- P42/nmc-phase HfO2 containing La on 12.5% of cation sites and compensating vacancies on 3.12% of O sites, with the dopants filling one adjacent cation plane after another normal to the polar phase's a axis, Hf28La4O62 supercell, cell shape and volume relaxed to zero stress: LDA (remark: not checked against measurements; the tetragonal cell is distorted, and is tetragonal only on average) average ion-clamped dielectric constant ε∞ 5.12
- P42/nmc-phase HfO2 whose cation sites are 3.12% Al and whose anion sites are 1.56% H, zero external stress, random alloy modelled by one Hf31AlO63H SQS: LDA (remark: not checked against measurements; the tetragonal cell is distorted, and is tetragonal only on average) average ion-clamped dielectric constant ε∞ 5.10
- polar orthorhombic Hf0.5Zr0.5O2 (space group Pca2_1) with 6.25% of the cations replaced by Al and 3.12% of the anions replaced by H, zero external stress, random alloy modelled by one Hf15Zr15Al2O62H2 SQS: LDA (remark: not checked against measurements) average ion-clamped dielectric constant ε∞ 5.27
- C-doped m-HfO2 (P21/c), 1.56% of anion sites substituted, with 1.56% compensating O vacancies, Hf32CO62 supercell, cell shape and volume relaxed to zero stress: LDA (remark: not checked against measurements) average ion-clamped dielectric constant ε∞ 5.10
- Gd–Si co-doped polar o-phase Hf0.5Zr0.5O2 (Pca2_1) with Gd on 6.25% and Si on 3.12% of cation sites, compensated by vacancies on 1.56% of O sites, zero external stress, random alloy modelled by one Zr15Hf14Gd2SiO63 SQS: r2SCAN+rVV10 (remark: not checked against measurements) average ion-clamped dielectric constant ε∞ 4.79
- polar orthorhombic Hf0.5Zr0.5O2 (space group Pca2_1) with 3.12% of the cations replaced by Sc and 1.56% of the anions replaced by F, zero external stress, random alloy modelled by one Zr16Hf15ScO63F SQS: HSE06 (remark: not checked against measurements) average ion-clamped dielectric constant ε∞ 4.52
- monoclinic P21/c Hf0.5Zr0.5O2 co-doped with Y (9.38%) and V (9.38%) on the cation sublattice, zero external stress, random alloy modelled by one Hf13Zr13Y3V3O64 SQS: r2SCAN+rVV10 (remark: not checked against measurements) average ion-clamped dielectric constant ε∞ 4.97
- selenium-substituted monoclinic ZrO2, space group P21/c, with Se on 3.12% of anion sites, Zr32O62Se2 supercell, cell shape and volume relaxed to zero stress: r2SCAN+rVV10 (remark: not checked against measurements) average ion-clamped dielectric constant ε∞ 5.23